{"compound": "amorphous In-Ga-Zn oxide (In:Ga:Zn = 3:1:2)", "system": "O atom (bonded to 3 In and 1 Zn at 2.04 to 2.19 Å), defect-free, quenched sample 7", "method": "LAK on r2SCAN geometries", "remark": "such values missed their lab check; a learned potential made the glass", "¹⁷O quadrupole coupling constant (C_Q) [MHz]": -1.51}
{"compound": "IrCuB", "space_group": "#43", "system": "r2SCAN structure, axes c < a < b", "method": "HSE06 + Boltzmann transport with a constant mean free path", "remark": "the same calculation in r2SCAN missed its lab check", "ordinary R_H at 295 K (H ∥ a, low-field limit, negative if electron-like) [×10⁻¹⁰ m³/C]": 2.62, "ordinary low-field Hall coefficient R_H for B ∥ b at 295 K (negative for electrons) [×10⁻¹⁰ m³/C]": -3.82, "ordinary weak-field Hall coefficient at 295 K with the field along the c axis (negative for electron-like carriers) [×10⁻¹⁰ m³/C]": -5.69, "directional mean of the ordinary Hall coefficient for ω_cτ ≪ 1 at 295 K (R_H < 0 for electrons) [×10⁻¹⁰ m³/C]": -2.30}
{"compound": "zinc-blende GeSi", "space_group": "F-43m", "system": "In on Si's site, ordered model, charge -1, no free-carrier scattering, 1e20 defects/cm³", "method": "r2SCAN + T-matrix and Boltzmann transport", "remark": "this method missed its lab check on dopants that give free carriers; the real, disordered material conducts heat much less well", "lattice contribution to the thermal conductivity at 200 K [W m-1 K-1]": 65.7, "lattice contribution to the thermal conductivity at 400 K [W m-1 K-1]": 38.4, "lattice contribution to the thermal conductivity at 600 K [W m-1 K-1]": 28.8}
{"compound": "Ag at the coincidence interface of Cu(111) with Al-terminated wurtzite AlN(0001)", "system": "most stable site, one solute atom per 0.72 nm², matched at 13:9 surface cells, rotated by 13.9°, AlN strained by -2.2% and -2.2%", "method": "r²SCAN", "remark": "an idealized interface, with no sites tried inside the AlN", "nearest Cu neighbor distance of the Ag solute [angstrom]": 2.58, "nearest Al neighbor distance of the Ag solute [angstrom]": 2.74, "nearest N neighbor distance of the Ag solute [angstrom]": 3.20, "net Bader charge of the Ag solute [e]": -0.52, "Hirshfeld spin moment of the Ag solute [μB]": 0.00, "Voronoi volume of the Ag solute [Å3]": 13.7}